Simulation summary

Task: estimate the DFT-HSE06 result for NaZn2ScS4 (space group P-3m1).
Answer: calculated least direct gap 3.44 eV